crystal  symmetry  theory  result
AlZn3Mg4Ba2  P-4m2, #115  DFT-r2SCAN  resistivity times mean free path along worst axis 47.8 ×10⁻¹⁶ Ω m²; spin polarisation of current -1 %
half-Heusler NiHfSi  -  DFT-r2SCAN  electron density of states mass 2.0 m_e; effective density of conduction states at 300 K 7e+19 per cm³; distance to the next conduction band 1.71 eV; hole mass 0.84 m_e; hole density of states mass 4.8 m_e; effective density of valence states at 300 K 2.6e+20 per cm³
ZnCo3Mn  Cmcm, #63  DFT-r2SCAN  field gradient Vzz (Mn) -0.98 ×10²¹ V/m²; field gradient's asymmetry (Mn) 0.21; quadrupole coupling size (Mn) 7.79 MHz; highest NQR line (Mn) 2.32 MHz; field gradient Vzz (Zn) -0.20 ×10²¹ V/m²; field gradient's asymmetry (Zn) 0.03
Tl2Sr4N  I41/amd, #141  DFT-r2SCAN  plasma frequency 2.23 eV; rms Fermi velocity 3.44 ×10⁵ m/s; resistivity times mean free path 37.8 ×10⁻¹⁶ Ω m²; lowest plasma frequency 1.03 eV; highest plasma frequency 2.64 eV; resistivity times mean free path along best axis 26.9 ×10⁻¹⁶ Ω m²
In3K2CsF12  R-3m, #166  r2SCAN shifted to the HSE06 gap  onset of direct absorption at 1 per μm 6.81 eV; calculated onset above band gap 0.14 eV; onset of direct absorption at 10 per μm 7.79 eV; direct absorption at 589 nm 0.00 per μm; efficiency of an ideal solar cell 0.5 μm thick by direct absorption 0.0 %
MnPuF6·3H2O  Cc, #9  r2SCAN+U  site moments (Mn) 4.18 μB; site moments (Pu) 3.62 μB
Sc3YLa  C2/m, #12  DFT-r2SCAN  plasma frequency 1.83 eV; rms Fermi velocity 1.62 ×10⁵ m/s; resistivity times mean free path 26.0 ×10⁻¹⁶ Ω m²; lowest plasma frequency 1.53 eV; highest plasma frequency 2.02 eV; resistivity times mean free path along best axis 21.7 ×10⁻¹⁶ Ω m²
Au3Nb2  I4/mmm, #139  DFT-r2SCAN  energy of formation -0.14 eV per atom
KRb2As2  C2/c, #15  r2SCAN+rVV10  nearest neighbours (As–As) 2.40 Å; nearest neighbours (K–As) 3.37 Å; nearest neighbours (Rb–As) 3.53 Å
Rb2AgCuF6  Fm-3m  DFT-HSE06  calculated least direct gap 1.51 eV
MnZr2B2  P4/mbm, #127  DFT-r2SCAN  energy of formation -0.56 eV per atom
MnRb2CsBr5  I4/mcm, #140  r2SCAN+U+rVV10  electron mass (in the ab plane) 3.9 m_e; electron mass (along c) 3.7 m_e
Gd2H2ICl3  P3m1, #156  r2SCAN+rVV10 shifted to the HSE06 gap  refractive index at 589 nm (across c) 2.09; refractive index at 589 nm (along c) 2.00
Cs2S2  P41212  r2SCAN+rVV10  field gradient Vzz (Cs) -5.90 ×10²¹ V/m²; field gradient's asymmetry (Cs) 0.94; quadrupole coupling size (Cs) 0.489 MHz; highest NQR line (Cs) 0.095 MHz; field gradient Vzz (S) 27.3 ×10²¹ V/m²; field gradient's asymmetry (S) 0.05
MnRbSb  P4/nmm, #129  DFT-HSE06  calculated least direct gap 1.75 eV; calculated band gap with spin-orbit coupling 1.65 eV
In5AgRh4  P4/mmm, #123  DFT-r2SCAN  nearest neighbours (Rh–In) 2.77 Å; nearest neighbours (Ag–In) 2.99 Å
Ag6PtPd2  C2/m, #12  DFT-r2SCAN  nearest neighbours (Ag–Ag) 2.81 Å; nearest neighbours (Pd–Ag) 2.82 Å; nearest neighbours (Pt–Ag) 2.85 Å
VPb2Cl6  R-3, #148  r2SCAN+U+rVV10  sizes of spin moments (with spin-orbit coupling, V) 2.44 μB
Ti5Nb2Mo2  C2/m  DFT-r2SCAN  shear modulus 45.6 GPa; Young's modulus 124 GPa; Poisson ratio 0.36; density 6.77 g/cm³; hydrostatic bulk modulus 145 GPa; universal anisotropy index 1.2
In5FeZr  P4/mmm, #123  DFT-r2SCAN  largest spin moment within a sphere 2.43 μB
C10H7BF2N2O2  P-1, #2  r2SCAN+rVV10  hole mass (at 4° from [1−10]) 2.0 m_e; hole mass (at 18° from [110]) 20 m_e
FeMnTi4  P4/mmm, #123  DFT-r2SCAN  bulk modulus 129 GPa
ZnPt2Mg2Si  Ibam, #72  DFT-r2SCAN  mean Bader basin volume (Mg) 6.5 Å³; mean Bader basin volume (Pt) 32.3 Å³; mean Bader basin volume (Zn) 13.0 Å³; mean Bader basin volume (Si) 9.6 Å³
Y2PdPt3In2  P3m1  DFT-r2SCAN  interband ε2 (3 eV) 9.5; interband ε2 (5 eV) 8.7